r²SCAN+rVV10 predicts that a free-standing (110) film of 4 cation layers cut from rutile (P42/mnm) GeO2 (2×1 cell, with 4 HF taken up on each face per 36 Å² cell) (remark: not checked against measurements) has a cation interlayer relaxation Δd_1,2 vs. bulk (counted from the surface inward, top and bottom averaged) of 0.1 % and a cation interlayer relaxation Δd_2,3 vs. bulk (counted from the surface inward, top and bottom averaged) of 0.0 %.
PBEsol gives the band of the scissor of CH2 bonded to C and Zn (one mode per cell) at the reacting site after the step O-SiMe3* + ZnEt2 → O-ZnEt* + SiMe3Et (earlier: SiMe3(NMe2) binds at O-H and loses NMe2 as HNMe2) on hydroxylated α-Al2O3(0001) slab bearing 15.3 bridging OH per square nanometer of surface (1.4 nm² supercell) (remark: not checked against measurements; another conformer than in r2SCAN+rVV10; the product may have lower forms; rough, from few k-points) an in-plane IR intensity per cell (x + y) of 0.0 km/mol.
r2SCAN predicts that vanadium diffusion via vacancies in RuAl (#221) (from substitutional V on the Ru sublattice plus an Ru vacancy, the most stable pair having V on an Al site) has a Bader atomic charge of vanadium in the transition-state configuration of 1.02 e, a magnetic moment of V at the transition state of 0 μ_B, a V_rel (saddle point) of 5.7 Å^3, a shortest V–Ru separation in the transition-state geometry of 2.29 angstrom and a shortest V–Al separation in the transition-state geometry of 2.74 angstrom.
RPBE on rescaled r²SCAN geometries gives an unsupported (101) film with a thickness of 0.75 nm, made of CuAl2 (#140) (atomic layers: 12, termination: Al on Cu (both surfaces), as-cut outer layer spacing: 0.34 Å, adsorbate: N (ordered, top surface), coverage: 4.3 atoms/nm²) (remark: this method missed its lab check on elements' work functions; partly reconstructed from the ideal cut) a work function Φ averaged over both faces of 4.20 eV.
DD-PBE0 on HSE06 geometries gives Mn at an interstitial site (Mn_{i}) in zinc-blende Si0.5Ge0.5 (an ordered alloy, charge +1, spin 2, about C3v symmetry, nucleus: Ge with 4 Si at 2.39 to 2.47 Å and 1 Mn at 2.83 Å, 2.83 Å from the atom with the most spin, mean of 3 alike) an integrated spin magnetization in the atom's Voronoi volume of -0.004 electrons.
rev-vdW-DF2 predicts that Al(CH3O) adsorbed on Al-terminated D023-ZrAl3(110) has a Bader charge on the adsorbate (net) of -0.43 e, a ΔΦ_ads at an area of 1.47 nm² per adsorbate of -0.40 eV and a highest adsorbate normal-mode frequency (harmonic approximation) of 3022 1/cm.
ωB97M-V//r²SCAN+rVV10 predicts that the reaction O-H* + SiCl4 → O-SiCl3* + HCl (first ligand exchange) on hydroxylated ZnO(10-10) (wurtzite) with 3.0 terminal OH, 3.0 bridging OH and 3.0 H2O per square nanometre (surface cell area 1.34 nm²) (remark: not checked against measurements) has an adsorption energy before reaction, E(adsorbed) − E(separated) of -0.78 eV, an energy of reaction from isolated reactants to isolated products, at the best site identified of -0.85 eV and a reaction energy from separated reactants to adsorbed products, before desorption of -0.09 eV.
rev-vdW-DF2//r²SCAN+rVV10 gives the etch reaction ScF3(s) + iPrOH(g) → ScF2(OiPr)(g) + HF(g) of bulk ScF3 (Pm-3m) (remark: only r2SCAN+rVV10 has a lab check's verdict) a net reaction energy per atom removed of 3.73 eV.
r2SCAN predicts that Sc at the Σ11 symmetric tilt grain boundary of bcc Mo with boundary plane (332) and tilt axis [1-10] (Mo substitutional site, 0.7 Å off the boundary plane, 1 solute/0.93 nm²) (remark: this method missed its lab check) has a segregation energy from substitutional solution in bulk molybdenum (negative when the solute is bound) of 0.69 eV.
LAK on r²SCAN geometries predicts that a Ga atom (bonded to 5 O; to 4 O without the defect; 3.93 Å from the defect) at an O vacancy (charge +2; the missing O was bonded to 3 Ga; nearest metals Ga at 1.8 Å, Ga at 1.9 Å, Ga at 3.3 Å, Ga at 3.5 Å and Ga at 3.6 Å) in amorphous In-Ga-O with In:Ga = 1:5 (remark: such values missed their lab check; a learned potential made the glass; includes a lasting rearrangement of the glass) has a ⁷¹Ga NMR quadrupolar coupling parameter C_Q of 21.8 MHz.
r2SCAN gives a Ga atom (neighbours O at 1.81, 1.85 and 1.86 Å; H at 1.80 Å; nearest metal Zn at 2.86 Å; 1.65 Å from the defect) at an O vacancy holding one H (charge 0; as H on metal; the missing O was bonded to 2 Ga and 1 Zn; nearest metals Ga at 1.7 Å, Ga at 1.9 Å, Zn at 2.3 Å, Zn at 3.0 Å and Zn at 3.3 Å) in amorphous Ga-Zn-O with Ga:Zn = 1:1 (remark: not checked against measurements; a learned potential made the glass; it may ionize in a larger cell; this method's Ga and In couplings were 30 to 70% too small in two measured radicals; the isotropic part lacks core polarization; this form is never the stable one in HSE06) an A_iso(⁶⁹Ga) of 886 MHz, a smallest-magnitude ⁶⁹Ga A-tensor principal value of 850 MHz, an intermediate-magnitude ⁶⁹Ga A-tensor principal component of 851 MHz and a largest-magnitude principal value of the ⁶⁹Ga hyperfine tensor of 957 MHz.
optB88-vdW//rev-vdW-DF2 gives the dissociation of adsorbed Rh(CH2CHCH2)(CO)2 into adsorbed Rh(CH2CHCH)(CO)2 and adsorbed H on the Si-terminated (011) surface of MnP-type RhSi (b < a < c setting) precovered with 7.6 Cl per nm² (1.58 nm² surface supercell) (remark: the same calculation in rev-vdW-DF2 missed its lab check on clean surfaces' barriers; the layer rearranges into a higher form than its reference, and a lower one may exist; the barrier may be too low, as DFT didn't follow the whole path) an E_TS − E_IS, with the adsorbed reactant as initial state of 1.09 eV, a saddle-point energy with respect to the gaseous reactant of 0.01 eV and an E_TS(covered) − E_TS(clean), both relative to the gas phase of 1.34 eV.
LAK on r²SCAN geometries gives an O atom (bonded to 1 In and 2 Ga; to 2 In and 2 Ga without the defect; 3.28 Å from the defect) at an O vacancy (charge +2; the missing O was bonded to 2 In and 1 Ga; nearest metals Ga at 2.0 Å, In at 2.5 Å, In at 3.0 Å, In at 3.2 Å and Ga at 3.4 Å) in amorphous In-Ga-O with In:Ga = 3:1 (remark: such values missed their lab check; a learned potential made the glass; includes a lasting rearrangement of the glass) a ¹⁷O quadrupole coupling C_Q (eQV_zz/h) of 2.19 MHz.
RPBE predicts that diffusion of the interstitial O along the coincidence interface of tetragonal MoSi2(110) with Ti-terminated TiN(111) (coincidence-site match of 4:9 surface cells, θ = 0.1°, TiN strain 0.9%, 0.6%) (remark: the same calculation in r2SCAN missed its lab check; an idealized interface) has an E_m along [-111] of 1.49 eV, an E_m in the plane, perpendicular to [-111] of 1.49 eV, an excess migration barrier over bulk for the easiest direction of 0.68 eV and a migration barrier in the easiest direction minus the bulk's, plus the segregation energy of -2.76 eV.
r²SCAN+rVV10 predicts that wurtzite AlN with Zn on 16.7% of the cation sites and Zr on 16.7% of the cation sites ((0001) film at 0% biaxial strain, one quasi-random Al32Zn8Zr8N48 cell, uniform polarization reversal through the layered hexagonal structure) (remark: not checked against measurements) has a ferroelectric switching barrier of 313.2 meV per formula unit, a total energy change on polarization reversal with the dopant configuration frozen of -8.1 meV per formula unit and a ½ΔP on switching, c-axis component of 119.0 μC/cm².
r2SCAN gives interstitial C near the interface of amorphous Al2O3 on amorphous InGaZn4O7 (1.3 Å into the amorphous Al2O3 from interface 2, bonded to 2 O + 1 Zn at charge +2, bonded to 1 Al + 1 In + 2 O at charge 0) (remark: one site in one model; one charge is only metastable; includes a wider rearrangement of the stack; not converged with the cell's size; the same calculation in HSE06 missed its lab check) a thermodynamic transition level ε(+1/0) relative to the valence band maximum of amorphous InGaZn4O7 of 1.67 eV.
transition-state theory on HSE06-D3(BJ)//r²SCAN+rVV10 with a CCSD(T) cluster correction gives the etch step (*O)SiF2(CH3) + HF(g) + H2O(g) → *OH + H2O(g) + SiF3(CH3)(g) (HF breaking the last Si-O back bond, with H2O as the proton's relay) on α-cristobalite SiO2(101) slab terminated by 4.9 single Si–OH groups per nm² of surface (1.63 nm² supercell) (remark: r2SCAN+rVV10 missed its lab check on barriers; the products lie above the transition state) a decadic logarithm of the barrier-crossing rate constant in s⁻¹ from the adsorbed state at 25 °C of -5.1, a decadic logarithm of the barrier-crossing rate constant in s⁻¹ from the adsorbed state at 250 °C of 2.4 and a decadic logarithm of the barrier-crossing rate constant in s⁻¹ from the adsorbed state at 600 °C of 6.3.
PBEsol gives Fe at an interstitial site (Fe_{i}) in GaN (q = +1, 3 unpaired spins) an interatomic distance r between Fe and its 4th–6th closest Ga atoms of 2.48 angstrom, a bond-stretching force constant k between Fe and its 4th through 6th closest Ga atoms of 4.3 eV/Å², an interatomic distance r between Fe and its 4th–6th closest N atoms of 2.55 angstrom and a bond-stretching force constant k between Fe and its 4th through 6th closest N atoms of 1.0 eV/Å².
RPBE//rev-vdW-DF2 gives Ir(EtCp)(cod) adsorbed on Ir(211) precovered with 5.5 H per nm² (1.82 nm² cell, cod: 1,5-cyclooctadiene) (remark: the same calculation in rev-vdW-DF2 missed its lab check on clean surfaces; an adsorbate's ring lies on the surface, and has nearly left its metal) an adsorption energy E_ads (negative = bound) of 0.87 eV and an E_ads − E_ads(clean surface), positive if weaker of 1.48 eV.
r2SCAN predicts that a Ga atom (bonded to 4 O at 1.82 to 1.88 Å) (the 2nd highest in coupling of 4 such) in amorphous Ga-Zn oxide (Ga:Zn = 2:1) (defect-free, quenched sample 3) (remark: such values missed their lab check; a learned potential made the glass; the sign means little, as η is near 1) has a ⁷¹Ga NMR quadrupolar coupling parameter C_Q of -13.0 MHz and a η (EFG) of 0.90.
PBEsol predicts that a perfect crystal of fcc Cu (pulled normal to (11-1) at 0 K with the lateral lattice held and no shear, in its smallest cell, which allows no slip, tension positive) has a normal stress at 30% elongation of 24.2 GPa and a normal stress at 33% elongation of 22.8 GPa.
r2SCAN predicts that Ni substituting for Ir at the Σ5 (310)[001] symmetric tilt grain boundary in CsCl-type IrAl (substituting on the most compressed Ir site, one solute atom per 0.85 nm²) (remark: not checked against measurements) has a ΔE_seg from a substitutional site in bulk IrAl (negative = attractive) of 0.05 eV.
G0W0@ωB97X-D3(BJ)//ωB97X-D3(BJ) predicts that gaseous AlMe2(NHtBu) (name: (tert-butylamido)dimethylaluminium) (remark: not checked against measurements) has a binding energy of occupied level 2 counted down from the HOMO, degenerate levels counted once of 10.0 eV, a binding energy of occupied level 3 counted down from the HOMO, degenerate levels counted once of 10.9 eV, a binding energy of occupied level 4 counted down from the HOMO, degenerate levels counted once of 11.9 eV, a binding energy of occupied level 5 counted down from the HOMO, degenerate levels counted once of 13.0 eV, a binding energy of occupied level 6 counted down from the HOMO, degenerate levels counted once of 13.1 eV and a binding energy of occupied level 7 counted down from the HOMO, degenerate levels counted once of 13.6 eV.
HSE06 gives the Sn–vacancy complex (SnGa–VAs) in GaAs (lowest-energy configuration for each charge state) a thermodynamic transition level ε(+2/0) relative to the valence band maximum at a hydrostatic volumetric strain of -1.5% of 0.597 eV, a thermodynamic transition level ε(+2/0) relative to the valence band maximum at a hydrostatic volumetric strain of +1.5% of 0.722 eV, an E_v-referenced +2/0 charge-state transition energy at +2% biaxial strain in the (001) plane, most favourable orientation of 0.568 eV, a defect level E(+2/0) − E_v in the most stable orientation, uniaxially stressed along [110] to -1% strain of 0.531 eV and a defect level E(+2/0) − E_v in the most stable orientation, uniaxially stressed along [110] to +1% strain of 0.635 eV.
HSE06 on r²SCAN geometries predicts that an O atom (bonded to 3 Ga; 3.86 Å from the defect) at an O vacancy holding one H (charge -1; as H on metal; the missing O was bonded to 3 In and 1 Ga; nearest metals Ga at 1.5 Å, In at 2.4 Å, In at 2.4 Å, In at 2.5 Å and Ga at 3.6 Å) in amorphous In-Ga-O with In:Ga = 1:1 (remark: such values missed their lab check; a learned potential made the glass; it may ionize in a larger cell; metals trap two of the electrons, and in HSE06 such forms are almost never as stable as charge +1) has a ¹⁷O quadrupole coupling C_Q (eQV_zz/h) of 5.70 MHz.
harmonic transition-state theory on rev-vdW-DF2 predicts that the reaction Rh(CH2CHCHCH2)(Cp)* → Rh(cyclo[CCHCHCHCH])(CH2CHCHCH2)* + H* on Rh(111) precovered with 10.2 O per nm² (1.57 nm² surface supercell) (remark: this method missed its lab check on clean surfaces' barriers; an adsorbate's ring lies on the surface, and has nearly left its metal; only an estimate, as no saddle converged; may be too fast, as any rise to the separated fragments isn't counted) has a log10 of the forward rate constant in s⁻¹ at 200 °C of 6.1, a log10 of the forward rate constant in s⁻¹ at 300 °C of 7.4 and a log10 of the forward rate constant in s⁻¹ at 400 °C of 8.3.
HSE06 gives the W–vacancy complex (WHf–VO) in m-HfO2 (charge +2, spin 1, on the O site with 3 Hf at a mean 2.08 Å, about C1 symmetry, nucleus: W with 6 O at 1.93 to 2.23 Å, part of the defect and with the most spin) an integrated spin magnetization in the atom's Voronoi volume of 1.388 electrons, a s-orbital spin population in the atom's PAW sphere of 0.115 electrons, a p contribution to the site's PAW-sphere spin magnetisation of 0.007 electrons, an atomic d spin population ρ_d (PAW sphere) of 1.255 electrons and a f component of the site's PAW-sphere spin magnetisation of 0.001 electrons.
PBEsol on HSE06 geometries predicts that the Ti–O complex (Ti_{Ga}–O_{i}) in β-Ga2O3 (#12) (charge 0, spin 1/2, on the Ga site with 6 O at a mean 2.00 Å, about C1 symmetry, nucleus: Ga with 6 O at 1.88 to 2.14 Å, 3.35 Å from the atom with the most spin) (remark: this charge is never the stable one; the isotropic part lacks core polarization) has an isotropic hf interaction constant a of ⁶⁹Ga of -27.3 MHz and an axial hyperfine coupling constant b of ⁶⁹Ga (with A∥ = a + 2b) of 1.49 MHz.
RPBE on rescaled r²SCAN geometries predicts that one phosphorus atom captured by a single vacancy in Pt (#225) (P neighboring 8 Pt, incl. vacancy formation, μ_P from PH3 with H2 as product) (remark: not checked against measurements; run without spin, though r2SCAN would give the crystal moments) has an energy of solution ΔE_sol (ZPE not included) of 0.10 eV and a ΔE_sol (with r2SCAN ZPE correction) of -0.09 eV.
LAK on r²SCAN+rVV10 geometries gives MoTe2 (2H polytype, P63/mmc) containing 5.4×10²⁰ Si atoms per cm³ on 2.08% of its Te lattice sites (layered bulk, neutral dopants in a periodic supercell, undoped r2SCAN+rVV10 lattice parameters, without SOC) (remark: not checked against measurements) a ΔE_VBM (doped minus undoped, host cores aligned) of -0.018 eV, a valence-band-edge spectral weight after doping of 95 %, a Si share of the VB edge of 0.2 %, an E_C(doped) − E_C(undoped) with the host cores aligned of 0.003 eV, a CBM spectral weight of 93 % and a Si character of the CBM of 0.2 %.
r²SCAN + a Boltzmann size-effect model gives WPt2 (Immm) ((011) top surface, current along [100], single crystal with fully diffuse surfaces) (remark: not checked against measurements; its bulk resistivity comes from a calculation that missed its lab check) a 295 K resistivity of a square nanowire, 5 nm × 5 nm cross-section of 15.4 μΩ·cm, a 295 K resistivity of a square nanowire, 10 nm × 10 nm cross-section of 12.1 μΩ·cm and a 295 K resistivity of a square nanowire, 20 nm × 20 nm cross-section of 10.5 μΩ·cm.
r2SCAN gives La diffusion via vacancies in TiSi2 (#63) (Si-site substitution plus Si vacancy, a < c < b cell convention) (remark: this method missed its lab check) a diffusion activation energy at constant vacancy concentration of -0.24 eV.